At the LAK on r2SCAN geometries level, a Ga atom (neighbours O at 1.85, 1.85, 1.86, 1.89 and 2.29 Å; nearest metal Ga at 3.00 Å; 3.01 Å from the defect) at interstitial H (charge 0; as H on metal; nearest metals Ga at 2.0 Å, Ga at 2.4 Å, Ga at 2.9 Å, Ga at 3.0 Å and Ga at 3.0 Å) in amorphous Ga-Zn mixed oxide with a molar Ga-to-Zn ratio of 5:1 (remark: a learned potential made the glass; the isotropic part lacks core polarization; this form is never the stable one in HSE06) shows an isotropic hyperfine parameter for ⁶⁹Ga of -23.5 MHz, a gallium-69 principal hyperfine value of least magnitude of -22.2 MHz, a ⁶⁹Ga HFC tensor principal value of intermediate magnitude of -23.9 MHz and a largest-magnitude principal component of the gallium-69 hyperfine interaction of -24.5 MHz.
At the r2SCAN meta-GGA level, Zr on Al's site in wurtzite AlN [P63mc] (in its lowest form at each charge) (remark: not checked against measurements) shows a lowest principal value of the elastic dipole tensor for q = +1, E_F = E_VBM (positive = expansive) of 10.0 eV, an intermediate principal value of the elastic dipole tensor (positive = expansive) for charge state +1, Fermi level at the VBM of 10.0 eV and a most positive principal value of the elastic dipole tensor for charge state +1, Fermi level pinned at the VBM (positive for an expansive defect) of 13.8 eV.
According to r2SCAN+rVV10, the reaction RuCp2 → Ru(C5H5)* + C5H5* (RuCp2 = bis(cyclopentadienyl)ruthenium) on native oxide of Co metal (wurtzite CoO(0001) model, 5.7 bridging OH groups per nm²) (A = 1.40 nm² per cell) (remark: not checked against measurements) has a ΔE_rxn (separated reactants → adsorbed products) of 0.46 eV.
At the RPBE//rev-vdW-DF2 level, Si2H6* → 2 SiH3* on N(CH3)2-precovered Mo(110) (4.5 N(CH3)2/nm²) (in-plane cell area 1.12 nm²) (remark: it may split as it lands; only an estimate, as no saddle converged; the reactant is unbound in this method, so this means little) shows a transition-state energy relative to the adsorbed reactant of 1.89 eV.
At the PBEsol (partly with r2SCAN force constants) + T-matrix and Boltzmann transport level, the point defect S_{C} in zinc-blende silicon carbide (defects of charge +2 at 1 × 10²⁰ cm⁻³, no scattering by free electrons or holes) (remark: the same calculation in r2SCAN missed its lab check on dopants that give free carriers; the defect's scattering is probably a little low) shows an average phonon-defect relaxation rate 1/τ at 2 THz, force-constant change only of 0.034 ns⁻¹, an average phonon-defect relaxation rate 1/τ at 3 THz, force-constant change only of 0.21 ns⁻¹, an average phonon-defect relaxation rate 1/τ at 4 THz, force-constant change only of 0.90 ns⁻¹, an average phonon-defect relaxation rate 1/τ at 6 THz, force-constant change only of 9.8 ns⁻¹, an average phonon-defect relaxation rate 1/τ at 8 THz, force-constant change only of 84 ns⁻¹ and an average phonon-defect relaxation rate 1/τ at 12 THz, force-constant change only of 41 ns⁻¹.
At the CCSD(T)//ωB97X-D3(BJ) level, gas-phase CO⁺ formation via e⁻ + Ru(C4H6)(CO) → Ru(C4H6) + CO⁺ + 2e⁻ (ligand: butadiene) (remark: not checked against measurements; some of this molecule's thresholds have a large triples correction) shows a 0 K thermochemical threshold energy of 16.22 eV.
According to ωB97M-V//ωB97X-D3(BJ), gaseous SbO2Br (name: bromodioxoantimony) has a cation relaxation energy (E_relaxed − E_neutral geometry) of -0.50 eV and an anion energy change on optimisation from the neutral molecule's geometry of -1.37 eV.
At the LAK on r2SCAN geometries level, an O atom (bonded to 1 Ga and 3 Zn; 2.75 Å from the defect) at an O vacancy holding two H (charge +2; as one H on metal and a hydroxyl; the missing O was bonded to 2 In and 1 Zn; nearest metals In at 2.1 Å, In at 2.1 Å, Zn at 2.6 Å, Zn at 3.6 Å and Zn at 3.6 Å) in InGaZnO4 (amorphous, low density, 5.53 g/cm³) (remark: such values missed their lab check; a learned potential made the glass) shows a NQCC C_Q for ¹⁷O of 2.54 MHz.
At the rev-vdW-DF2//r2SCAN+rVV10 level, an inhibitor layer of (dimethylamino)trimethylsilane (bound by SiMe3(NMe2) → SiC5H14N* + ½ H2) on clean (110) facet of W (A = 1.48 nm² per cell) (remark: r2SCAN+rVV10 missed its lab check on layers' densities and losses) shows a reaction energy per molecule for raising the grafting density from 0 to 0.7 nm⁻² of -1.39 eV, a reaction energy per molecule for raising the grafting density from 0.7 to 1.3 nm⁻² of -1.15 eV and a reaction energy per molecule for raising the grafting density from 1.3 to 2 nm⁻² of -1.09 eV.
According to r2SCAN meta-GGA, SnO2 (space group P42/mnm) with 3.12% of the Sn atoms replaced by W (8.6×10²⁰ cm⁻³) (periodic dopants in charge state q = 0, undoped lattice parameters from r2SCAN, w/o SOC) (remark: not checked against measurements) has a zone-folding-corrected Fermi velocity ratio v_F(doped)/v_F(undoped band) of 0.96, a fraction of spectral weight remaining in the unfolded band at the Fermi surface (FS) of 96 %, a proportion of the band's wavefunction weight on W sites at E = E_F of 0.9 % and a Fermi-surface band character from the original atom on the dopant site, before substitution of 1.7 %.
According to RPBE, the point defect B_{i} in rock-salt titanium carbide [Fm-3m] (minimum-energy geometry along the jump path) (remark: not checked against measurements) has a one third of the trace of the isotropic elastic dipole tensor, Tr(P)/3 (positive if the defect expands the lattice) of 10.6 eV.
According to optB88-vdW//r2SCAN+rVV10, the reaction O-[C6H11]* + MoCl5 → O-MoCl4* + [C6H11]Cl at a full inhibitor layer of 3-hexyne (bound by hexyne + H* → C6H11*; 2.5 per nm²) on a-HfO2 with a surface OH coverage of 6.7 per nm² (A = 1.19 nm² per cell) (remark: not checked against measurements; an unconfirmed saddle; one patch of a glass that a learned potential made) has a ΔE_TS (vs. separated reactants) of 0.31 eV.
According to r2SCAN+rVV10, one Mn atom on free-standing monolayer h-BN with a 21.8° tilt boundary of pentagons and heptagons, with N-N bonds (where it lands from below) has a Bader charge on the Mn atom of 0.05 e, a Hirshfeld-partitioned spin magnetization on Mn of 5.01 μ_B, a total magnetic moment of 5 μ_B, a minimum Mn–B distance of 3.57 angstrom and a minimum Mn–N distance of 3.58 angstrom.
According to r2SCAN meta-GGA, a C_{O}-N_{O} pair in bixbyite indium oxide [Ia-3] (defect charge of +3) has a Bader charge on a single In atom at 1.2 Å from the defect centre of 1.14 e, a Bader charge on a single O atom at 2.0 Å from the defect centre of -1.26 e, a Bader charge on a single O atom at 2.1 Å from the defect centre of -1.29 e, a Bader charge on a single In atom at 2.7 Å from the defect centre of 1.91 e, a Bader charge on a single O atom at 2.8 Å from the defect centre of -1.26 e and a Bader charge on a single O atom at 3.1 Å from the defect centre of -1.28 e.
According to B2GP-PLYP-D3(BJ)//ωB97X-D3(BJ), the gas-phase ion-pair formation e⁻ + Zr(MeCp)Me(OMe) → Zr(MeCp)(OMe)⁺ + CH3⁻ + e⁻ (remark: not checked against measurements) has a 0 K thermochemical threshold energy of 8.63 eV.
According to HSE06 hybrid DFT, a Mg_{Si}-H_{i} pair in alpha-quartz silica [P3221] (total magnetic moment 1 μB for q = 0 and 0 μB for q = -1) has a generalised configuration coordinate offset ΔQ between the 0 and -1 charge states of 4.62 amu^½ Å and a maximum ionic displacement between the 0 and -1 charge states of 0.64 angstrom.
At the harmonic transition-state theory on rev-vdW-DF2 level, Al(CH3)Cl(ads) → Al(CH3)(ads) + Cl(ads) on Al-terminated RuAl(100) (remark: this method missed its lab check on barriers) shows a log10 k_fwd (s⁻¹) at 200 °C of 7.1, a log10 k_fwd (s⁻¹) at 300 °C of 8.1, a log10 k_fwd (s⁻¹) at 400 °C of 8.9 and a log10 of the reverse rate constant in s⁻¹ at 300 °C, per site at unit coverages of 11.8.
At the HSE06 (relaxed in HSE06) level, an O vacancy in amorphous In-Ga-Zn oxide (In:Ga:Zn = 2:1:2) (mean over samples) (remark: a learned potential made the glass; not checked against measurements; the RPA puts such levels lower in energy) shows an E_CBM − ε(+2/0), each charge state in its own ground-state site of -0.25 eV.
According to transition-state theory on rev-vdW-DF2//r2SCAN+rVV10, the reaction Mo(CO)6 → Mo(CO)5* + CO on Si0.5Ge0.5(100)-(2×1):H (1 H per dimer atom) (1.22 nm² slab cell, gas phase at 10 Pa) (remark: not checked against measurements; one random arrangement of the alloy) has an E_a,des of the gaseous product at 250 °C (Arrhenius) of 0.10 eV and a log10 k_des (k_des in s⁻¹) for the gaseous product at 250 °C of 12.9.
At the PBE0-D3(BJ)/SMD//B3LYP-D4 with no outer waters level, the aqueous conversion of [Co(C2H8N2)(H2O)4]³⁺ (octahedral, singlet, ligand bound by 2 amine N) to [Co(C2H9N2)(OH)(H2O)4]³⁺ (octahedral, singlet, ligand bound by 1 amine N, protonated at amine N) (balanced by liquid water; ligand, in any protonation state: ethylenediamine) (remark: not checked against measurements) shows a standard Gibbs energy change at 25 °C of 35.9 kJ/mol.
According to ωB97M-V/SMD//B3LYP-D4 with no outer waters, aqueous [Al(C2H3O2)3(H2O)3] (octahedral, singlet, ligand bound by 3 carboxyl O; ligand, in any protonation state: acetate) has an IAO-derived charge on the aluminum atom of 1.45 e, a mean intrinsic atomic orbital charge per acetate ligand of -0.58 e, a mean net charge per inner-sphere water molecule in the intrinsic atomic orbital basis of 0.10 e and an IAO partial charge of the most positively charged hydrogen atom of 0.434 e.
According to ωB97X-D3(BJ), gaseous MgCl(SH)⁻ (doublet, anion of: chloro(sulfanyl)magnesium) has a Mg Hirshfeld charge of 0.00 e, a Cl Hirshfeld charge of -0.51 e, a Hirshfeld partial charge of the hydrosulfido ligand of -0.49 e, a Hirshfeld N_α − N_β for the Mg atom of 0.87, a Hirshfeld N_α − N_β for the Cl atom of 0.05 and a Hirshfeld spin population on the sulfanyl ligand of 0.08.
At the RPBE//rev-vdW-DF2 level, CHCO(ads) on Ir(111) (remark: the same calculation in rev-vdW-DF2 missed its lab check) shows a formation energy E_f with respect to gaseous CH4, H2O and H2 of 3.11 eV.
At the scalar-relativistic ωB97M-V level, an isolated Nb⁰–Bi⁰ atom pair (lowest electronic state found, head-on collision, vs. center-of-mass energy) (remark: not checked against measurements) shows a minimum internuclear distance at a collision energy of 300 eV of 1.000 angstrom, a minimum internuclear distance at a collision energy of 1000 eV of 0.747 angstrom and a minimum internuclear distance at a collision energy of 3000 eV of 0.544 angstrom.
At the r2SCAN meta-GGA level, the (11-20) IDB* in indium phosphide (InP) [P63mc] (image separation of 30 Å) (remark: not checked against measurements; a shift away from the gap comes only from the repetition) shows a computed narrowing of the energy gap E_g of -0.031 eV, a valence band edge shift with respect to the perfect crystal of -0.005 eV and a ΔE_c relative to the perfect crystal (positive = higher in energy) of 0.025 eV.
At the r2SCAN+rVV10 level, SiF2 adsorbed on β-Si3N4(0001) with 6.0 NH2 and 6.0 NH per nm² (coverage 0.67 per nm², intact) (remark: not checked against measurements; at best metastable, as a reacted form is lower in r2SCAN+rVV10) shows an adsorption energy E_ads (negative = exothermic) of -1.30 eV.
At the transition-state theory with Eckart tunneling on ωB97M-V//ωB97X-D3(BJ) level, the gas-phase abstraction Cu(acac)2 + H → Cu(CH3C(O)CHC(CH2)O)(acac) + H2 (acac: acetylacetonate) (remark: not checked against measurements) shows a log10 k at 100 °C (high-pressure limit, k in cm³ molecule⁻¹ s⁻¹) of -14.4, a log10 k at 200 °C (high-pressure limit, k in cm³ molecule⁻¹ s⁻¹) of -13.6, a log10 k at 300 °C (high-pressure limit, k in cm³ molecule⁻¹ s⁻¹) of -13.0 and a log10 k at 400 °C (high-pressure limit, k in cm³ molecule⁻¹ s⁻¹) of -12.5.
At the r2SCAN meta-GGA level, an In atom (neighbours O at 2.08, 2.13, 2.16, 2.19 and 2.19 Å; nearest metal Zn at 3.12 Å; 4.81 Å from the defect) at an O vacancy (charge +1; the missing O was bonded to 1 In and 2 Ga; nearest metals Ga at 1.8 Å, In at 2.0 Å, Ga at 2.2 Å, Zn at 3.4 Å and In at 3.6 Å) in amorphous In-Ga-Zn oxide (In:Ga:Zn = 2:1:1) (remark: not checked against measurements; a learned potential made the glass; this method's Ga and In couplings were 30 to 70% too small in two measured radicals; the isotropic part lacks core polarization; this form is never the stable one in HSE06) shows an isotropic hyperfine constant A_iso of ¹¹⁵In of 120 MHz, a smallest-magnitude eigenvalue of the In-115 hyperfine matrix of 117 MHz, a ¹¹⁵In hyperfine interaction along the principal axis of second-strongest coupling of 118 MHz and a ¹¹⁵In HFCC (largest-magnitude principal component) of 126 MHz.
According to scalar-relativistic MP2, an isolated C⁰–V⁰ atom pair (lowest unrestricted SCF solution located) (remark: unlike r2SCAN's) has a number of unpaired electrons (n_α − n_β) at r = 0.5 Å of 1.
According to PBEsol on r2SCAN+rVV10 geometries, perovskite SrHfO3 with 2 Y substituting for Hf and 1 O vacancy per 8 formula units (min-energy config. found, stress = 0, SG Pm, axes a_pc ≤ b_pc ≤ c_pc) (remark: not checked against measurements) has an average strontium Born charge along a of 2.51 e, a site-averaged b-axis Born effective charge of strontium of 2.45 e, a Born effective charge along c averaged over all Sr ions of 2.48 e, an average hafnium Born charge along a of 5.68 e, a site-averaged b-axis Born effective charge of hafnium of 5.53 e and a Born effective charge along c averaged over all Hf ions of 5.48 e.
According to PBEsol on HSE06 geometries, a V_{Si}-Li_{i} pair in diamond cubic silicon (charge +1, spin 1, about Cs symmetry, nucleus: Si with 3 Si at 2.32 to 2.36 Å and 1 Li at 2.54 Å, 4.26 Å from the atom with the most spin) (remark: the isotropic part lacks core polarization) has an isotropic hyperfine interaction with the ²⁹Si nucleus of -40.6 MHz and an anisotropic ²⁹Si hyperfine constant b (A∥ = a + 2b) of -15.0 MHz.
According to HSE06 hybrid DFT, an O vacancy in amorphous In-Ga-Zn oxide (In:Ga:Zn = 5:1:3) (168-atom sample no. 4, Fermi level at the conduction band minimum, against ½O2) (remark: a learned potential made the glass; not checked against measurements; corrected for the glass's own relaxation) has a defect formation energy at the lowest-energy site, q = +2 of 1.61 eV.